Simulation summary

rhombohedral ScNb<sub>3</sub>(PO<sub>4</sub>)<sub>6</sub> (R3) / r²SCAN / gap slope with pressure 40.9 meV/GPa / computed gap slope with log volume -2.59 eV / computed least direct gap slope with log volume -2.88 eV / hydrostatic bulk modulus 63.4 GPa
trigonal YbTc<sub>2</sub>O<sub>8</sub> (P-3m1) / r2SCAN+rVV10 / interband ε2 (0.5 eV) 7.9 / interband ε2 (0.75 eV) 3.7 / interband ε2 (1 eV) 3.8 / interband ε2 (1.25 eV) 2.7 / interband ε2 (1.5 eV) 2.0 / interband ε2 (2 eV) 0.60
monoclinic Ag<sub>2</sub>Ga<sub>3</sub> (C2/c) / r²SCAN / electrons per atom (filled shells, Ag 4d) 9.7 / band centre from the Fermi level (filled shells, Ag 4d) -5.45 eV / electrons per atom (filled shells, Ga 4s) 1.2 / band centre from the Fermi level (filled shells, Ga 4s) -6.25 eV / electrons per atom (filled shells, Ga 4p) 2.1 / band centre from the Fermi level (filled shells, Ga 4p) -3.73 eV
Sr3Ir7Ga2 (R-3m) / r²SCAN / states at the Fermi level per eV per atom of its element (Sr 4d) 0.15 / states at the Fermi level per eV per atom of its element (Ir 5d) 0.53 / states at the Fermi level per eV per atom of its element (Ga 4s) 0.027 / states at the Fermi level per eV per atom of its element (Ga 4p) 0.15
monoclinic KAgPuTeSe<sub>2</sub> (P2<sub>1</sub>/m) / r2SCAN+rVV10 / magnetisation 0.28 T / spin polarisation at Fermi level 86 %
hexagonal antiperovskite Ba<sub>3</sub>BiN / HSE06 / computed least direct gap 1.41 eV / computed band gap with spin-orbit coupling 0.99 eV / computed least direct gap with spin-orbit coupling 0.99 eV
Mg2Ni6BC (Fm-3m) / r²SCAN / permittivity at 633 nm (ε1) -2.5 / permittivity at 633 nm (ε2) 14
Ag2PbCuBr6 (P1) / HSE06 / computed band gap 0.45 eV
tetragonal Co<sub>3</sub>Pt<sub>5</sub> (P4/mmm) / r²SCAN / states at the Fermi level 0.68 per eV per atom
triclinic AgGeF<sub>6</sub> (P-1) / r²SCAN / log moment slope with log volume -0.03 / hydrostatic bulk modulus 27.4 GPa
cubic ScTiRhIr (F-43m) / r²SCAN / mean Bader basin volume (Sc) 9.3 Å³ / mean Bader basin volume (Ti) 9.7 Å³ / mean Bader basin volume (Rh) 19.9 Å³ / mean Bader basin volume (Ir) 23.8 Å³
Cs4AmO6 (R-3c) / r²SCAN / nearest neighbours (Am–O) 1.96 Å / nearest neighbours (Cs–O) 2.98 Å